1. AlNaSe₂ (C2), uniaxial strain ε = +2.4% along [010]: r2SCAN meta-GGA strain energy E_s 1.311 meV/atom, uniaxial stress (tension positive) 0.467 GPa
2. β-gallium sesquioxide (C2/m), -2.4% (100) biaxial strain: r2SCAN meta-GGA strain energy E_s 10.15 meV/atom, avg. in-plane stress (+ = tension) -6.556 GPa
3. Cs₂PoI₆ (I4/m), +4.5% (001) biaxial strain: DFT (PBEsol) strain energy E_s 5.385 meV/atom, avg. in-plane stress (+ = tension) 0.393 GPa
4. GeSi₃ (P-4m2), +1.5% biaxial strain in (001), no Poisson relaxation: rSCAN strain energy E_s 6.111 meV/atom, avg. in-plane stress (+ = tension) 3.049 GPa
5. Al₂CaSrSi₂O₈F₂ (C2), -1.5% (010) biaxial strain: r2SCAN meta-GGA strain energy E_s 4.464 meV/atom, avg. in-plane stress (+ = tension) -4.404 GPa
6. SnPb₂STe₂ (P3m1), +1.6% biaxial strain in (0001), no Poisson relaxation: DFT (PBEsol) strain energy E_s 5.092 meV/atom, avg. in-plane stress (+ = tension) 1.648 GPa
7. Cr₅Ti (C2/m), -2.4% (010) biaxial strain: MACE-MPA-0 (machine-learned potential) strain energy E_s 12.66 meV/atom, avg. in-plane stress (+ = tension) -6.946 GPa
8. GaCdSbSe (R3m), -2% (0001) biaxial strain: r2SCAN meta-GGA strain energy E_s 8.388 meV/atom, avg. in-plane stress (+ = tension) -2.269 GPa
9. Cd₂PbSeTe₂ (Cm), uniaxial strain ε = -0.75% along [010]: DFT-LDA strain energy E_s 0.219 meV/atom, uniaxial stress (tension positive) -0.236 GPa
10. AlGaIn₂Sb₃As (P1), +2% biaxial strain in (001), no Poisson relaxation: DFT-LDA strain energy E_s 8.149 meV/atom, avg. in-plane stress (+ = tension) 2.126 GPa
11. ZnMg₄S₃Se₂ (R3m), +1% biaxial strain in (0001), no Poisson relaxation: r2SCAN meta-GGA strain energy E_s 1.983 meV/atom, avg. in-plane stress (+ = tension) 1.329 GPa
12. Y₂H₂SeS₃ (Pm), uniaxial strain ε = +0.75% along [010]: r2SCAN+D3(BJ) strain energy E_s 0.290 meV/atom, uniaxial stress (tension positive) 0.565 GPa